Simulation summary

Q: What does r2SCAN meta-GGA give for PdAsO4·H2O [C2/c]?
A: The electron effective mass is 4.70 m_e.

Task: estimate the r2SCAN meta-GGA result for Rb4AgCd3F12 [Im-3m].
Answer: electron effective mass 15.00 m_e

Task: estimate the r2SCAN meta-GGA result for hafnium disulphide [Fd$\bar{3}$m, cubic].
Answer: electron effective mass 0.37 m_e

Task: estimate the r2SCAN meta-GGA result for La5C2Cl9 [P-1].
Answer: electron effective mass 2.30 m_e

Task: estimate the r2SCAN+rVV10 result for KSbS2 [C2/c].
Answer: electron effective mass 0.61 m_e

Q: What does r2SCAN+rVV10 give for Ca$_2$YAgTe$_4$ [P2/m, monoclinic]?
A: The electron effective mass is 0.40 m_e.

Q: What does r2SCAN meta-GGA give for Na2LiTlF6 [P21/c]?
A: The electron effective mass is 0.90 m_e.

Q: What does r2SCAN meta-GGA give for La$_4$PtO$_7$ [C2/m, monoclinic]?
A: The electron effective mass is 0.42 m_e.

Q: What does r2SCAN+rVV10 give for LiBaAlBi$_2$ [I$\bar{4}$m2, tetragonal]?
A: The electron effective mass is 0.31 m_e.

Task: estimate the r2SCAN meta-GGA result for Li$_4$Y$_3$BiS$_8$ [R$\bar{3}$m, rhombohedral].
Answer: electron effective mass 0.62 m_e

Task: estimate the r2SCAN+U result for Rb$_4$Ni$_3$F$_{10}$ [I4/mmm, tetragonal].
Answer: electron effective mass 4.30 m_e

Task: estimate the r2SCAN meta-GGA result for Ba$_4$NpN$_5$ [I4, tetragonal].
Answer: electron effective mass 4.90 m_e